PET-MAD-S 1.6 (machine-learned potential) run on Ti₃MoN₂ (space group Imm2, #44) finished: shear modulus (Hill average) = 103.2 GPa, Young's modulus (Hill average) = 264.9 GPa, Poisson's ratio (Hill average) = 0.284, longitudinal speed of sound in a polycrystal = 7.534 km/s, transverse speed of sound in a polycrystal = 4.137 km/s, elastic Debye temperature = 595.0 K
GGA-PBE run on Sc₅InN₆ (space group Cmmm, #65) finished: shear modulus (Hill average) = 136.9 GPa, Young's modulus (Hill average) = 331.7 GPa, Poisson's ratio (Hill average) = 0.211, longitudinal speed of sound in a polycrystal = 8.678 km/s, transverse speed of sound in a polycrystal = 5.250 km/s
PET-MAD-S 1.6 (machine-learned potential) run on InGaNAs (space group P3m1, #156) finished: shear modulus (Hill average) = 21.23 GPa, Young's modulus (Hill average) = 58.40 GPa, elastic constant C11 = 84.27 GPa, elastic constant C12 = 60.81 GPa, elastic constant C13 = 71.49 GPa, elastic constant C33 = 179.6 GPa
MACE-MPA-0 (machine-learned potential) run on RuNbO₄ (space group Cmmm, #65) finished: shear modulus (Hill average) = 58.82 GPa, Young's modulus (Hill average) = 160.9 GPa
r2SCAN meta-GGA run on ordered InAs₀.₅P₀.₅ (space group P4̄m2, #115) finished: shear modulus (Hill average) = 31.53 GPa, energy of mixing from InAs and InP in the F-43m structure = 5.528 meV/atom, Poisson's ratio (Hill average) = 0.285, longitudinal speed of sound in a polycrystal = 4.519 km/s, transverse speed of sound in a polycrystal = 2.476 km/s, elastic Debye temperature = 273.7 K
PET-MAD-S 1.6 (machine-learned potential) run on YScInAlN₄ (space group Pm, #6) finished: shear modulus (Hill average) = 111.7 GPa, Young's modulus (Hill average) = 281.0 GPa, highest zone-centre vibration of the computed cell = 680.9 cm⁻¹, energy of mixing from YSc2AlN4 and YIn2AlN4 in the R3m structure = 14.62 meV/atom, Poisson's ratio (Hill average) = 0.258, longitudinal speed of sound in a polycrystal = 7.617 km/s
GGA-PBE run on Al3InN4 (space group P-43m) finished: shear modulus (Hill average) = 96.61 GPa, Young's modulus (Hill average) = 244.4 GPa, highest zone-centre vibration of the computed cell = 663.8 cm⁻¹, energy of mixing from InN and AlN in the F-43m structure = 58.38 meV/atom, Poisson's ratio (Hill average) = 0.265, Vickers hardness (empirical estimate) = 14.59 GPa
PET-OMAD-S (machine-learned potential) run on Ga2Al2SbP3 (space group P3m1) finished: shear modulus (Hill average) = 33.85 GPa, Young's modulus (Hill average) = 87.28 GPa, elastic constant C11 = 113.9 GPa, elastic constant C12 = 53.43 GPa, elastic constant C13 = 33.49 GPa, elastic constant C33 = 153.4 GPa
rigid-ion Morse (force field) run on MgZn5O6 (space group P31m) finished: shear modulus (Hill average) = 37.52 GPa, Young's modulus (Hill average) = 103.6 GPa, highest zone-centre vibration of the computed cell = 653.0 cm⁻¹, energy of mixing from ZnO and MgO in the P63mc structure = -0.404 meV/atom, Poisson's ratio (Hill average) = 0.381, longitudinal speed of sound in a polycrystal = 6.071 km/s
Stillinger-Weber (force field) run on ordered HgTe₀.₂₅S₀.₇₅ (space group P4̄3m, #215) finished: shear modulus (Hill average) = 20.74 GPa, Young's modulus (Hill average) = 55.84 GPa, highest zone-centre vibration of the computed cell = 338.8 cm⁻¹, energy of mixing from HgTe and HgS in the F-43m structure = 19.85 meV/atom, Poisson's ratio (Hill average) = 0.346, longitudinal speed of sound in a polycrystal = 3.346 km/s
PET-OMAD-S (machine-learned potential) run on YScCu₂ (space group P4/mmm, #123) finished: shear modulus (Hill average) = 36.57 GPa, Young's modulus (Hill average) = 95.37 GPa, energy of mixing from YCu and ScCu in the Pm-3m structure = 28.35 meV/atom, Poisson's ratio (Hill average) = 0.304, longitudinal speed of sound in a polycrystal = 4.684 km/s, transverse speed of sound in a polycrystal = 2.487 km/s
PET-OMAD-S (machine-learned potential) run on CdHg3Te4 (space group P-43m) finished: shear modulus (Hill average) = 9.73 GPa, Young's modulus (Hill average) = 26.91 GPa, energy of mixing from HgTe and CdTe in the F-43m structure = 2.741 meV/atom, Poisson's ratio (Hill average) = 0.382, longitudinal speed of sound in a polycrystal = 2.635 km/s, transverse speed of sound in a polycrystal = 1.150 km/s
SevenNet-0 (machine-learned potential) run on RbSrAu₁₀ (space group P6/mmm, #191) finished: shear modulus (Hill average) = 17.31 GPa, Young's modulus (Hill average) = 48.31 GPa, elastic constant C11 = 90.04 GPa, elastic constant C12 = 56.43 GPa, elastic constant C13 = 72.07 GPa, elastic constant C33 = 148.3 GPa
PET-OMAD-S (machine-learned potential) run on InAlNSb (space group P3m1, #156) finished: shear modulus (Hill average) = 15.71 GPa, Young's modulus (Hill average) = 43.73 GPa, elastic constant C11 = 86.64 GPa, elastic constant C12 = 65.64 GPa, elastic constant C13 = 41.70 GPa, elastic constant C33 = 139.6 GPa
PET-OMat-S (machine-learned potential) run on Sn4Te3S (space group Pm-3m) finished: shear modulus (Hill average) = 20.47 GPa, Young's modulus (Hill average) = 51.82 GPa, highest zone-centre vibration of the computed cell = 79.61 cm⁻¹, Poisson's ratio (Hill average) = 0.266, longitudinal speed of sound in a polycrystal = 3.285 km/s, transverse speed of sound in a polycrystal = 1.855 km/s
PET-OMat-S (machine-learned potential) run on Ti₃Co₃Si₂Ge (space group P6̄, #174) finished: shear modulus (Hill average) = 87.89 GPa, Young's modulus (Hill average) = 225.5 GPa, highest zone-centre vibration of the computed cell = 408.1 cm⁻¹, energy of mixing from TiCoGe and TiCoSi in the P31m structure = -6.970 meV/atom, Poisson's ratio (Hill average) = 0.283, longitudinal speed of sound in a polycrystal = 6.806 km/s
PBE+D3(BJ) run on SrCa2PbO (space group P4/mmm) (remark: doubtful) finished: shear modulus (Hill average) = 43.97 GPa, Young's modulus (Hill average) = 103.0 GPa, Poisson's ratio (Hill average) = 0.171, longitudinal speed of sound in a polycrystal = 4.521 km/s, transverse speed of sound in a polycrystal = 2.849 km/s, elastic Debye temperature = 323.8 K
MACE-MPA-0+D3(BJ) (machine-learned potential) run on In3As2P (space group Cmc21) finished: shear modulus (Hill average) = 24.85 GPa, Young's modulus (Hill average) = 65.85 GPa, Poisson's ratio (Hill average) = 0.325, Vickers hardness (empirical estimate) = 3.752 GPa, longitudinal speed of sound in a polycrystal = 4.270 km/s, transverse speed of sound in a polycrystal = 2.174 km/s
Stillinger-Weber (force field) run on ordered ZnS₀.₈Se₀.₂ (space group R3m, #160) finished: shear modulus (Hill average) = 27.07 GPa, Young's modulus (Hill average) = 73.23 GPa, elastic constant C11 = 117.8 GPa, elastic constant C12 = 63.69 GPa, elastic constant C13 = 63.31 GPa, elastic constant C33 = 129.8 GPa
r2SCAN meta-GGA run on In3Al3P3Sb2As (space group Pmm2) finished: shear modulus (Hill average) = 34.51 GPa, Young's modulus (Hill average) = 87.66 GPa, highest zone-centre vibration of the computed cell = 404.3 cm⁻¹, energy of mixing from InAlPAs and InAlPSb in the Pmm2 structure = 11.89 meV/atom, Poisson's ratio (Hill average) = 0.270, Vickers hardness (empirical estimate) = 5.212 GPa
SevenNet-l3i5 (machine-learned potential) run on GaAlAsP (space group I2₁2₁2₁, #24) finished: shear modulus (Hill average) = 34.97 GPa, Young's modulus (Hill average) = 90.42 GPa, energy of mixing from GaAlAs2 and GaAlP2 in the P-4m2 structure = -2.718 meV/atom, Poisson's ratio (Hill average) = 0.293, Vickers hardness (empirical estimate) = 5.281 GPa, longitudinal speed of sound in a polycrystal = 5.601 km/s
r2SCAN meta-GGA run on PdPtS2 (space group I4122) finished: shear modulus (Hill average) = 28.30 GPa, Young's modulus (Hill average) = 79.02 GPa, energy of mixing from PtS and PdS in the P42/mmc structure = -1.628 meV/atom, Poisson's ratio (Hill average) = 0.396
GFN1-xTB (tight binding) run on zinc-blende InP (space group F-43m) finished: shear modulus (Hill average) = 23.21 GPa, Young's modulus (Hill average) = 62.52 GPa, elastic constant C11 = 88.91 GPa, elastic constant C12 = 57.63 GPa, elastic constant C44 = 30.24 GPa, Poisson's ratio (Hill average) = 0.347; vs lab value: shear modulus 34 GPa, Young's modulus 93.8 GPa (zincblende, isotropic polycrystal average), C11 102.2 GPa (zinc blende, 300 K), C12 57.6 GPa (cubic ZnS structure), C44 46 GPa (cubic ZnS structure), Poisson's ratio 0.36
EAM (force field) run on Co₂Cu₂Al (space group I4/mmm, #139) finished: shear modulus (Hill average) = 30.12 GPa, Young's modulus (Hill average) = 81.66 GPa, elastic constant C11 = 111.4 GPa, elastic constant C12 = 97.34 GPa, elastic constant C13 = 94.80 GPa, elastic constant C33 = 91.56 GPa